First-principles data

[transition-state theory on rev-vdW-DF2//r2SCAN+rVV10] clean (100) surface of TiN, Mo(CO)6 adsorbed on a full inhibitor layer of hexanethiol (bound by HexSH → C6H13S* + ½ H2; 5.6 per nm²), A = 1.78 nm², P = 10 Pa (remark: not checked against measurements; its electronic state is in doubt; with estimated vibrations): log₁₀ of the equilibrium fractional surface coverage of the undissociated molecule at 250 °C, reactions excluded = -11.0
[transition-state theory on HSE06-D3(BJ)//r2SCAN+rVV10] hydroxylated monoclinic HfO2(-111) surface with 2.3 terminal and 2.3 bridging OH groups per nm², tricarbonyl(trimethylenemethane)ruthenium adsorbed on a full inhibitor layer of (dimethylamino)trimethylsilane (bound by SiMe3(NMe2) + H* → SiC3H9* + C2H7N; 3.1 per nm²), A = 1.31 nm², P = 10 Pa (remark: not checked against measurements; with estimated vibrations): log₁₀ of the equilibrium fractional surface coverage of the undissociated molecule at 250 °C, reactions excluded = -10.0
[transition-state theory on r2SCAN+rVV10] bare Cu(100), bis(ethylcyclopentadienyl)ruthenium adsorbed, 1.01 nm² cell, gas at 10 Pa (remark: crowded by its periodic images): log₁₀ of the equilibrium fractional surface coverage of the undissociated molecule at 250 °C, reactions excluded = -2.0
[transition-state theory on optB88-vdW//r2SCAN+rVV10] bare W(110) surface, HfCl4 adsorbed on a full inhibitor layer of (3-aminopropyl)triethoxysilane (bound by APTES → SiC7H18NO2* + C2H5O*; 1.3 per nm²), less one molecule per cell,, A = 1.48 nm², P = 10 Pa (remark: not checked against measurements; with estimated vibrations): log₁₀ of the equilibrium fractional surface coverage of the undissociated molecule at 250 °C, reactions excluded = 0.0
[transition-state theory on optB88-vdW//r2SCAN+rVV10] amorphous SiO2 with 4.1 OH/nm², bis(1-dimethylamino-2-propoxo)nickel adsorbed on a full inhibitor layer of (dimethylamino)trimethylsilane (bound by SiMe3(NMe2) + H* → SiC3H9* + C2H7N; 2.8 per nm²), A = 1.45 nm², P = 10 Pa (remark: not checked against measurements; crowded by its periodic images; one patch of a glass that a learned potential made; the slab has a lower form; with estimated vibrations): log₁₀ of the equilibrium fractional surface coverage of the undissociated molecule at 250 °C, reactions excluded = -7.4
[transition-state theory on r2SCAN+rVV10] bare Mo(110) surface, AlCl3 adsorbed on a full inhibitor layer of (dimethylamino)trimethylsilane (bound by SiMe3(NMe2) → SiC5H14N* + ½ H2; 2.0 per nm²), less one molecule per cell,, A = 1.54 nm², P = 10 Pa (remark: not checked against measurements; with estimated vibrations): log₁₀ of the equilibrium fractional surface coverage of the undissociated molecule at 250 °C, reactions excluded = 0.0
[transition-state theory on rev-vdW-DF2//r2SCAN+rVV10] bare Ru(0001) surface, TiBr4 adsorbed on a full inhibitor layer of aniline (bound by aniline → C6H6N* + ½ H2; 1.9 per nm²), A = 1.57 nm², P = 10 Pa (remark: not checked against measurements; with estimated vibrations): log₁₀ of the equilibrium fractional surface coverage of the undissociated molecule at 400 °C, reactions excluded = -4.5
[transition-state theory on HSE06-D3(BJ)//r2SCAN+rVV10] clean a-Al2O3 surface, tricarbonyl(2,3-dimethylbutadiene)ruthenium adsorbed, A = 1.11 nm², P = 10 Pa (remark: not checked against measurements; one patch of a glass that a learned potential made): log₁₀ of the equilibrium fractional surface coverage of the undissociated molecule at 250 °C, reactions excluded = -4.2
[transition-state theory on optB88-vdW//r2SCAN+rVV10] OH-covered wurtzite CoO(0001) (5.7 bridging OH/nm²) as a model for the native oxide on Co, Hf(NO3)4 adsorbed, A = 1.40 nm², P = 10 Pa (remark: not checked against measurements; includes a rearrangement of the surface; the adsorbed molecule has a nearly broken bond; this method nearly closes the oxide's gap): log₁₀ of the equilibrium fractional surface coverage of the undissociated molecule at 250 °C, reactions excluded = 0.0